## InGaSb2 [P3m1]
DFT (PBEsol) results
formation energy: -0.06 eV per atom

## Zn2SSe [P3m1]
DFT-LDA results
remark: doubtful: it includes the strain energy of another functional's geometry
formation energy: -0.73 eV per atom

## WReS4 [Cm, No. 8]
SevenNet-l3i5 (machine-learned potential) results
remark: doubtful: it includes the strain energy of another functional's geometry
formation energy: -0.60 eV per atom

## Zn3CdTeSe2S [Cm, No. 8]
DFT (PBEsol) results
formation energy: -0.57 eV per atom

## Ta2O5 [Pmmn, No. 59]
DFT-LDA results
remark: doubtful: it includes the strain energy of another functional's geometry
formation energy: -3.23 eV per atom
measured: Ta2O5 (phase not stated): formation enthalpy -489 kcal/mol (298 K)

## Ge3SnSi2N8 [Pm, No. 6]
MACE-MPA-0 (machine-learned potential) results
formation energy: -0.35 eV per atom

## RbYS2 [R-3m]
MACE-MPA-0 (machine-learned potential) results
formation energy: -1.87 eV per atom

## In2BrI [Amm2]
rVV10 results
remark: doubtful: it includes the strain energy of another functional's geometry
formation energy: -0.85 eV per atom

## Zn2Ni2TiSiO8 [Imm2, No. 44]
r²SCAN+rVV10 results
formation energy: -2.17 eV per atom

## HfSc5FeSb2 [Amm2, No. 38]
MACE-MPA-0 (machine-learned potential) results
formation energy: -0.53 eV per atom

## Al2PSb [Pm, No. 6]
DFT (r2SCAN) results
formation energy: -0.44 eV per atom

## Ge4SSe3 [Pmc21, No. 26], nanosheet, 1L nanosheet
DFT (r2SCAN) results
remark: doubtful: it includes the strain energy of another functional's geometry
formation energy: -0.15 eV per atom

## VNbC2 [R-3m, No. 166]
PET-OMat-S (machine-learned potential) results
formation energy: -0.45 eV per atom

## K3AuO [Pm-3m, No. 221]
DFT (PBE) results
formation energy: -0.74 eV per atom

## CsRbMg2Cl6 [P-6m2, No. 187]
DFT (PBE) results
formation energy: -1.99 eV per atom

## matlockite-type CaHBr, nanosheet, 1L nanosheet
PBE+D3(BJ) results
formation energy: -1.47 eV per atom

## Bi4Sb2S9, sheet
PET-OMAD-S (machine-learned potential) results
formation energy: -0.34 eV per atom

## Cs2PtClF5 [I4mm, No. 107]
DFT-LDA results
formation energy: -2.44 eV per atom

## cubic double perovskite Ba2CaMoO6
DFT (r2SCAN) results
formation energy: -2.99 eV per atom

## K2LiP [Cmcm, No. 63]
DFT-LDA results
formation energy: -0.44 eV per atom

## MoSiC2 [R3m, No. 160]
MACE-MPA-0 (machine-learned potential) results
formation energy: 0.14 eV per atom

## orthorhombic perovskite SrZrO3 [Pnma, No. 62]
DFT (PBE) results
formation energy: -3.32 eV per atom
measured: formation enthalpy -1767.3 kJ/mol (298 K)

## Li4Mg3Cd [R-3m, No. 166]
DFT (PBE) results
formation energy: -0.14 eV per atom

## In6AlBN2P6 [Imm2, No. 44]
PET-OMAD-S (machine-learned potential) results
formation energy: -0.11 eV per atom